{"formula": "Pca2_1 HfO2 (001) slab in vacuum (6 cation layers)", "case": "polar axis c, with 1 × (Cl⁻ added on the positive face and H⁺ added on the negative face) per 26 Å² cell", "xc": "r2SCAN+rVV10", "remark": "not checked against measurements; sensitive to the arrangement of H; the k-mesh can miss a band edge", "electron affinity from the bulk CBM at the positive polar surface [eV]": 2.27, "E_vac − E_CBM(bulk) at the negative polar face [eV]": 1.88}
{"formula": "unsupported (111) nanosheet comprising 8 cationic layers of m-ZrO2 (P21/c)", "case": "in-plane lattice relaxed, with areas as cut, bare", "xc": "one-shot HSE06 on r2SCAN+rVV10 orbitals and geometries", "remark": "not checked against measurements; the k-mesh can miss a band edge", "E_ea relative to the bulk conduction-band edge (mean of both sides) [eV]": 2.64}
{"formula": "unsupported (001) nanosheet comprising 8 cationic layers of t-Hf0.5Zr0.5O2 (P42/nmc)", "case": "indexed on a 3.6 × 3.6 × 5.2 Å cell, Hf and Zr in alternate planes, bare", "xc": "one-shot HSE06 on r2SCAN+rVV10 orbitals and geometries", "remark": "not checked against measurements; the k-mesh can miss a band edge", "E_ea relative to the bulk conduction-band edge (mean of both sides) [eV]": 2.93}